Simulation summary

Al3GaPAs2Sb (P1) was studied in GFN1-xTB (tight binding), where its longitudinal wave velocity of the polycrystalline aggregate equals 4.948 km/s, its transverse sound velocity vt of the polycrystalline aggregate equals 2.598 km/s and its Debye temperature from elastic constants equals 304.7 K.
Within PBEsol, Ba6Sr2Pd (Fm-3m) is found to have a longitudinal wave velocity of the polycrystalline aggregate of 2.208 km/s, a transverse sound velocity vt of the polycrystalline aggregate of 1.221 km/s and a Debye temperature from elastic constants of 107.4 K.